With r²SCAN, we obtain for LiNdSn in P63mc a C_abs/V of a small sphere in water (400–700 nm) of 18 μm²/μm³ and a C_abs/V of a small sphere in water (700–1350 nm) of 5.3 μm²/μm³. With r²SCAN+U, we obtain for NiPdO3 in C2/c a net magnetization of 0.00 μB/atom. Calculations on Ba2Sr2Bi2Se in I4/mmm with r²SCAN+rVV10 yield a formation energy per atom of -1.42 eV per atom. With r²SCAN, we obtain for Ag4GeP10 in R3m a bulk elastic modulus of 69 GPa. With r²SCAN, we obtain for the 237Np Mössbauer spectrum of Cs2KNp2O7 in P-1 a mean isomer shift δ with respect to NpAl2 of -46 mm/s. Calculations on VNi9Ga2 in P4/mmm with r²SCAN yield an EFG tensor eigenvalue Vzz for V of 1.08 ×10²¹ V/m², a vanadium electric field gradient (EFG) asymmetry parameter of 0.00, a V quadrupolar coupling magnitude of 1.36 MHz, a V NQR frequency ν_NQR (highest line) of 0.292 MHz, an EFG tensor eigenvalue Vzz for Ga of 0.30 ×10²¹ V/m² and a gallium electric field gradient (EFG) asymmetry parameter of 0.00. With r²SCAN+rVV10, we obtain for C14H8N2 in P21/c a VB1–VB2 splitting of 0.00 eV. Calculations on CaSc2Zr3N6 in C2/m with r²SCAN yield a formation energy per atom of -1.97 eV per atom. With r²SCAN shifted to the HSE06 gap, we obtain for Hf3ZrO8 in P1 an absorption threshold for vertical transitions at α = 1 μm⁻¹ of 6.13 eV, a theoretical absorption edge offset above Eg of 0.35 eV, an absorption threshold for vertical transitions at α = 10 μm⁻¹ of 6.40 eV, a direct contribution to the absorption coefficient at 589 nm of 0.00 per μm and an ideal solar cell efficiency η (thickness L = 0.5 μm, direct absorption) of 0.0 %. Calculations on HfTaCAs in P63mc with r²SCAN (remark: metallic, and in good metals electrons carry most of the heat) yield a ratio of bulk to shear moduli (K/G) of 1.50, a longitudinal acoustic velocity of 5.61 km/s, a transverse sound velocity of 3.34 km/s, a mean sound velocity vm of 3.69 km/s, a T_Debye of 447 K and a minimal lattice thermal conductivity (k_min) of 1.1 W m⁻¹ K⁻¹. Calculations on Hf2MoAl in P4/mmm with r²SCAN yield a DOS at the Fermi level of 0.56 per eV per atom. With r²SCAN, we obtain for MnCo5 in P4/mmm a mean interband ε″ (800–2500 nm) of 29.